{"formula": "Y2ZnIn", "sg": "#38", "xc": "DFT (LDA)", "remark": "doubtful: it includes the strain energy of another functional's geometry", "energy relative to the P4/mmm phase [meV atom⁻¹]": 68.78}
{"formula": "La2Pd2In", "sg": "#127", "xc": "CHGNet 0.3.0 (machine-learned potential)", "isotropic shear modulus μ (Hill approximation) [GPa]": 10.59, "modulus of elasticity (Hill average) [GPa]": 30.18, "elastic stiffness constant C11 [GPa]": 79.18, "elastic stiffness constant C12 [GPa]": 59.55, "elastic stiffness constant C13 [GPa]": 62.42, "elastic stiffness constant C33 [GPa]": 80.35}
{"formula": "MnFeSn2", "sg": "P4/mmm", "xc": "WC", "remark": "not the ground state; doubtful: it includes the strain energy of another functional's geometry", "ΔEf [eV per atom]": 0.29}
{"formula": "SrCaPb2Te4", "sg": "#74", "case": "Imma order with 46% unlike pairs", "xc": "DFT-HSE06", "total-energy difference E − E(ordered P2/m) [meV atom⁻¹]": 0.079}